{"formula": "MoOCl4 on the bare (001) surface of TiSi2 in the C54 structure", "case": "associative (non-dissociative) adsorption at 0.64 nm⁻²", "xc": "r²SCAN+rVV10", "remark": "partly dissociated, with a bond stretched by over 18%; the thin slab distorts; the surface is metastable, as it has a lower form; at best metastable, as a reacted form is lower in r2SCAN+rVV10", "shortest bond from adsorbate Mo to surface Ti [Å]": 3.15, "shortest bond from adsorbate Cl to surface Ti [Å]": 2.35, "shortest bond from adsorbate Mo to surface Si [Å]": 2.50, "shortest bond from adsorbate O to surface Ti [Å]": 1.77, "largest change in Mo-Cl bond length on adsorption [Å]": 0.382, "largest change in Mo-O bond length on adsorption [Å]": 0.318}